DFT results

When In₂MgGeP₄ (space group No. 31) is calculated with r2SCAN, the magnetic moment is 0.0 μB per atom.
We ran r2SCAN on Al₂Co₇Fe₂B₈ (space group No. 119) and found that its magnetic moment is 0.3 μB per atom.
When Mo8O15N (space group P-1) is calculated with r2SCAN, the magnetic moment is 0.0 μB per atom.
When Pt₂GeO₆ (space group No. 58) is calculated with r2SCAN, the magnetic moment is 0.0 μB per atom.
We ran r2SCAN on elemental gallium (Ga) (space group No. 166) and found that its magnetic moment is 0.0 μB per atom.
We ran r2SCAN on Ti2WOs (space group Fm-3m) and found that its magnetic moment is 0.0 μB per atom.
When Cd₂HgPoTe₂ (space group No. 156) is calculated with r2SCAN+rVV10, the magnetic moment is 0.0 μB per atom.
When CdMg₂As₂ (space group No. 142) is calculated with r2SCAN, the magnetic moment is 0.0 μB per atom.